Calculated properties

With HSE06 on r2SCAN+rVV10 geometries, we obtain for Li-Hf co-doped h-BN-like AlN (8.33% Li, 16.7% Hf of cation sites), constrained to be planar (cell and ions relaxed to zero stress, single Al₃₆Hf₈Li₄N₄₈ SQS cell) (remark: this method missed its lab check) a theoretical band gap (counting any defect levels) of 2.6 eV.

Calculations on an O atom (bonded to 3 In and 1 Ga; to 2 In and 1 Ga without the defect; 3.59 Å from the defect) at an O vacancy (charge 0; the missing O was bonded to 2 In, 1 Ga and 1 Zn; nearest metals Zn at 1.7 Å, In at 2.1 Å, In at 2.1 Å, Ga at 2.5 Å and In at 3.3 Å) in amorphous indium gallium zinc oxide with an atomic ratio of In:Ga:Zn = 1:2:1 with r²SCAN (remark: not checked against measurements; a learned potential made the glass; with the core hole its sign may differ) yield an initial-state O 1s binding-energy shift (relative to its element's mean in the defect-free film) of -0.25 eV and an initial-state O 1s binding-energy shift (relative to the same atom without the defect) of 0.01 eV.

Calculations on the reaction Ge-Se + H2O → Ge-OH + H-Se of one molecule with one Ge-Se bond in amorphous-phase GeSe (average of 2 typical bonds) with rev-vdW-DF2 on r2SCAN+rVV10 geometries (remark: the same calculation in r2SCAN+rVV10 missed its lab check on reaction energies; a learned potential made the glass; many such bonds gave no path) yield a reaction energy (from the free gas and the empty glass, negative if favourable) of 0.92 eV.

Calculations on a Sc–vacancy defect pair (Sc_Zr–V_O) in monoclinic zirconia (charge 0, spin 1/2, on the O site with 3 Zr at a mean 2.09 Å, about C1 symmetry, nucleus: Sc with 6 O at 2.06 to 2.22 Å, part of the defect, 4.16 Å from the atom with the most spin) with DD-PBE0 on HSE06 geometries (remark: transition-metal guests' couplings missed their lab check) yield an isotropic ⁴⁵Sc hyperfine coupling a of 34.2 MHz and an axial ⁴⁵Sc hyperfine coupling b (A∥ = a + 2b) of 6.87 MHz.

With r2SCAN molecular dynamics, we obtain for one impact of a neutral 25 eV Ar atom on hydroxylated monoclinic HfO2(-111), with 2.3 terminal OH, 2.3 bridging OH and 2.3 H2O per nm² (incident along the normal, aimed at a point 0.1 Å from the highest Hf atom, on a line that passes 1.78 Å from O 1.0 Å below the top and 0.10 Å from Hf 2.1 Å below the top, slab at 0 K) (remark: not checked against measurements; one trajectory, not a mean) an exit angle of the reflected Ar (from the normal) of 12 degrees and a scattering angle of the reflected Ar (from its incident direction) of 168 degrees.

With r2SCAN+rVV10, we obtain for Y,P-codoped polar orthorhombic HfO₂ (Pca2₁) with 3.12% Y and 3.12% P on the cation sites (zero stress, one Hf₃₀YPO₆₄ SQS supercell, coherent switching path through the t-phase) (remark: this method missed its lab check; probably an upper bound; real films switch at far lower fields) an intrinsic coercive field from the path's steepest slope (forward) of 27.8 MV/cm and an intrinsic coercive field from the path's steepest slope (backward) of 10.2 MV/cm.

With HSE06 ΔSCF on r2SCAN geometries, we obtain for a Ga atom (with a share of the trapped electrons; neighbours O at 1.92, 1.92 and 2.07 Å; nearest metal Zn at 2.36 Å; 3.43 Å from the defect) at interstitial H (charge -1; as a hydroxyl; nearest metals Ga at 2.4 Å, Zn at 2.5 Å, Zn at 2.5 Å, Ga at 2.8 Å and Ga at 3.0 Å) in amorphous Ga-Zn oxide (Ga:Zn = 1:1) (remark: not checked against measurements; a learned potential made the glass; metals trap two of the electrons; without the cell's charged background, about 0.2 eV higher per unit of positive charge) a core-level Ga 2p binding-energy shift (relative to its element's mean in the defect-free film) of -0.69 eV.

Calculations on dissolved Ge in MoP [P-6m2] (rich limits set by the pure elements or spontaneous vacancies, ignoring other compounds) with RPBE on r2SCAN geometries (remark: not checked against measurements) yield an equilibrium activation energy of diffusion as an interstitial, from its most stable site (Mo-rich) of 7.13 eV and an equilibrium activation energy of diffusion as an interstitial, from its most stable site (P-rich) of 5.88 eV.